DFT results

- BaZrAg2Sb4 in No. 99, Sc at the Zr position (Sc_Zr), 1 out of 4: LDA lattice parameter along the a axis 4.257 Å, cell parameter along the c axis 10.94 Å, average distance from the impurity site to the 12 nearest atoms 3.175 Å, ΔV/V (per-atom volumes) 0.119 %
- Li2TiSiO5 in P4/nmm, neutral Si vacancy, 36-atom cell, from the pure elements: BLYP (remark: doubtful: it includes the strain energy of another functional's geometry) formation enthalpy 13.5 eV